{"formula": "alpha-quartz SiO2", "sg": "P3221", "case": "As on Si's site next to interstitial H, charge -1, spin 1/2, about C1 symmetry, nucleus: O with 1 H at 0.97 Å and 1 Si at 1.60 Å, 3.01 Å from the atom with the most spin", "xc": "DFT-HSE06", "remark": "this charge is never the stable one", "integrated p spin density inside the atomic PAW sphere [electrons]": 0.008}
{"formula": "monoclinic hafnium oxide", "sg": "P2₁/c", "case": "point defect Hfᵢ, charge -1, spin 1/2, about C1 symmetry, nucleus: O with 4 Hf at 2.10 to 2.26 Å, 3.26 Å from the atom with the most spin", "xc": "DFT-HSE06", "integrated p spin density inside the atomic PAW sphere [electrons]": 0.018}
{"formula": "beta-silicon nitride", "case": "point defect Mn_Si, charge -1, spin 2, about Cs symmetry, nucleus: N with 2 Si at 1.69 to 1.70 Å and 1 Mn at 1.85 Å, 1.85 Å from the atom with the most spin", "xc": "DFT-HSE06", "integrated p spin density inside the atomic PAW sphere [electrons]": -0.036}
{"formula": "disilicon dinitride oxide", "sg": "Cmc2₁", "case": "Hᵢ-B_Si complex, charge -1, spin 1/2, about C1 symmetry, nucleus: N with 3 Si at 1.72 Å, 2.63 Å from the atom with the most spin", "xc": "DFT-HSE06", "remark": "this charge is never the stable one", "integrated p spin density inside the atomic PAW sphere [electrons]": 0.017}